Simulation summary

Q: What does GGA-PBEsol give for NaTlCdSe2 (sodium thallium cadmium selenide) in C2/m (fixed NaTlCdTe2 cell) (remark: doubtful)?
A: The static dielectric constant ε0 is 18.

Q: What does DD-RSH-CAM give for Ba4CdTe5 (barium cadmium telluride) in I4/mmm (fixed Ba4SrTe5 cell)?
A: The calculated E_gap is 1.5 eV.

Task: estimate the GGA-PBEsol result for V6B3C in Amm2.
Answer: Debye characteristic temperature from elastic data 929.2 K

Task: estimate the GGA-PBEsol result for rutile tin dioxide in P42/mnm (+2% biaxial strain parallel to (100), zero out-of-plane strain).
Answer: E_strained − E_unstrained 12.73 meV per atom and avg. in-plane stress (+ = tension) 8.411 GPa

Task: estimate the HSE06 hybrid DFT result for Sn13C in I-4m2.
Answer: volume 32 Å³/atom

Q: What does HSEsol give for Y2SeH4 in R-3m?
A: The electron effective mass is 0.49 mₑ.

Task: estimate the HSE06 hybrid DFT result for intermetallic LaAuGa6 in P4/mmm ((100) biaxial strain, ε = +2%).
Answer: electronic density of states near the Fermi level (within about 0.2 eV) 0.193 states/eV per atom, E_strained − E_unstrained 5.873 meV per atom and avg. in-plane stress (+ = tension) 1.612 GPa

Task: estimate the optB86b-vdW result for Fe3PtB2 in Fmm2 (on the lattice of Fe3NiB2).
Answer: electronic density of states near the Fermi level (within about 0.2 eV) 0.724 states/eV per atom, spin polarisation near the Fermi level -26.83 % and maximum atom-resolved spin moment 1.913 Bohr magnetons

Task: estimate the r2SCAN meta-GGA result for CsLiCdSe2 (cesium lithium cadmium selenide) in I-4m2 (fixed CsLiCdS2 cell).
Answer: nearest-neighbor distance averaged over all atoms 2.829 angstrom and mean distance d_avg of the 4 nearest atoms from the Se site 2.626 angstrom

Q: What does PET-OMat-S+D3(BJ) (machine-learned potential) give for BaAl2Se4 in I422?
A: The volume is 28 Å³/atom.

Q: What does BEEF-vdW give for ordered NaMgSb0.5As0.5 in P4/nmm (2/2 superlattice)?
A: The formation energy per atom is -0.6 eV/atom.

Task: estimate the GGA-PBEsol result for intermetallic Ti2PdAl3 in R-3m.
Answer: C13 81.64 GPa, C33 276.3 GPa, C44 86.12 GPa, maximum atom-resolved spin moment 0.361 Bohr magnetons, isotropic Poisson ratio (VRH) 0.218 and speed of sound (longitudinal, polycrystalline) 6.858 km/s